Calculated properties

| Compound | Space group | Case | Theory | Remark | Result |
|---|---|---|---|---|---|
| monoclinic WLuO4 | P2/c, #13 | at 20 GPa | PBEsol | - | lowest optical phonon at the zone centre (negative if imaginary) 100.5 cm⁻¹ |
| trigonal Ga3AlP4 | P3m1, #156 | +3.6% shear deformation between [0001] and [1-100] | PET-MAD-S 1.6+D3(BJ) (machine-learned potential) | without LO-TO splitting | highest zone-center phonon frequency 459 cm-1 |
| cubic PdLaSb | F-43m, #216 | - | PBEsol | - | lowest optical phonon at the zone centre (negative if imaginary) 114.0 cm⁻¹; birefringence (extraordinary less ordinary index) 0.000 |
| HfVI6 | P-31m | - | revPBE0 | not the ground state | net magnetic moment 0.38 μB/atom |
| HfSn2PtS8 | C2/m | +3% biaxial strain in the (100) plane | HSE06 | - | longest distance from Sn to its first shell of neighbours 2.619 Å; strain normal to the (100) plane -2.592 % |
| rhombohedral Cu3AsSe3S | R3m, #160 | - | r2SCAN+D4 | - | density of states within about 0.4 eV of the Fermi level 0.407 states/eV per atom; energy of mixing from Cu3AsS4 and Cu3AsSe4 in the P-43m structure 4.486 meV/atom |
| tetragonal NbAlMg2O6 | I4/m, #87 | - | MACE-MPA-0 (machine-learned potential) | - | volume 10.7 Å³/atom |
| WMo5 | C2/m | - | HSE12s | - | volume 15.4 Å³/atom |
| MgLaIr2Ge2 | P-3m1 | - | r2SCAN | - | resistivity times mean free path, ρλ (along c) 16.17 10⁻¹⁶ Ω m² |
| orthorhombic TiHfGe4 | Amm2, #38 | biaxial ε_∥ = -2.4%, (001) plane | r2SCAN | without LO-TO splitting | highest zone-center phonon frequency 285 cm-1 |
| rhombohedral RuCo3GeSi3 | R3, #146 | - | PET-OMat-S (machine-learned potential) | - | lowest optical phonon at the zone centre (negative if imaginary) 143.9 cm⁻¹ |
| orthorhombic LiLaSrSSe2 | Cmcm, #63 | - | PBEsol | - | hole mass (harmonic mean over directions) 0.719 m_e; shear modulus (Hill average) 20.11 GPa; Young's modulus (Hill average) 52.67 GPa; Poisson's ratio (Hill average) 0.310; longitudinal speed of sound in a polycrystal 3.943 km/s |
| CrCo2In | Fm-3m | - | SevenNet-l3i5 (machine-learned potential) | without LO-TO splitting | highest zone-center phonon frequency 207 cm-1 |
| MoPt2-type Ni2V | - | +3% [001] uniaxial strain, lateral dimensions fixed | PBEsol | - | lowest optical phonon at the zone centre (negative if imaginary) 187.1 cm⁻¹ |
| tetragonal BaGe3Si | I4mm, #107 | - | HSE06 | doubtful: it includes the strain energy of another functional's geometry | formation energy -0.14 eV/atom |
| RbNaZnO2 | I4mm | - | evGW0@r2SCAN | - | computed band gap 4.11 eV |